Compound & Space group & Case & Method & Remark & Result \\
\hline
SrCa₂SSe₂ & Immm & (001) in-plane biaxial strain of -1.2% & HSE06 hybrid DFT & without LO-TO splitting & highest Γ-point phonon frequency 235 cm⁻¹ \\
silver arsenide Ag₃As₁₁ & Cm & (001) in-plane biaxial strain of -1% & HSE06 hybrid DFT & without LO-TO splitting & highest Γ-point phonon frequency 284 cm⁻¹ \\
yttrium zirconium phosphide YZrP₂ & R3̄m & - & r2SCAN meta-GGA & - & DOS near E_F (about ±0.2 eV) 0.373 states/eV per atom; average Fermi velocity 6.512 10⁵ m/s \\
Ag₂AlBS₄ & I4̄ & (001) in-plane biaxial strain of -1.5% & DFT (PBEsol) & - & lowest ω_opt(Γ) (< 0 if imaginary) 36.32 cm⁻¹; ε_∞ (isotropic average) 7.095; zero-frequency electronic refractive index (directional average) 2.664; optical anisotropy Δn (n_e − n_o) -0.073 \\
Zn₃SeTe₂ & Imm2 & - & DFT (PBEsol) & - & directional harmonic mean hole mass ⟨1/m_h*⟩⁻¹ 0.192 m_e; G_VRH 25.50 GPa; isotropic Young's modulus in the Voigt–Reuss–Hill (VRH) scheme 66.17 GPa; Voigt-Reuss-Hill Poisson ratio ν_VRH 0.297; longitudinal acoustic velocity (polycrystalline average) 3.955 km/s \\
Mo₆Ge₂P & P6̄2m & at the lattice parameters of V₆Ge₂P & optB86b-vdW & - & DOS near E_F (about ±0.2 eV) 0.639 states/eV per atom \\
copper tungsten arsenide Cu₃WAs₂ & P4̄m2 & at the lattice parameters of CrCu₃As₂ & HSE06 hybrid DFT & without LO-TO splitting & highest Γ-point phonon frequency 245 cm⁻¹ \\
chromium germanide CrGe & P2₁3 & (001) in-plane biaxial strain of +1% & r2SCAN meta-GGA & - & atomic volume 14.1 A^3/atom \\
LiMn₂IO₆ & R3 & - & DFT (PBEsol) & - & bulk modulus B 86 GPa \\
Mo3Ni & Pm-3n & on the lattice of Ta3Ni & HSE06 hybrid DFT & doubtful: the cells may be in different spin or electronic states, so their differences needn't come from the stated change & lowest ω_opt(Γ) (< 0 if imaginary) -102.3 cm⁻¹ \\
ecandrewsite (ZnTiO₃) & - & (0001) in-plane biaxial strain of +1.2% & SG4 & - & atomic volume 10.4 A^3/atom \\
sodium scandium chloride Na₂ScCl₅ & P4/mmm & - & PET-OMat-S (machine-learned potential) & without LO-TO splitting & highest Γ-point phonon frequency 360 cm⁻¹ \\
In₄NPAs₂ & R3m & uniaxial strain ∥ [11̄00]: +2% & r2SCAN meta-GGA & - & DOS near E_F (about ±0.2 eV) 0.074 states/eV per atom; ΔE vs. the undeformed cell 1.951 meV atom⁻¹; axial stress under uniaxial loading (tensile positive) 1.310 GPa \\
Sr3Ti2SnO9 & P-3m1 & - & HSE06 hybrid DFT & - & calculated band gap E_g 4.19 eV \\
LiSbSe₂ & R3̄m & - & B1WC & - & calculated direct gap E_g,dir 1.215 eV \\
Ca₂BiSbO₆ & C2/m & - & DFT-LDA & - & lowest ω_opt(Γ) (< 0 if imaginary) -41.16 cm⁻¹ \\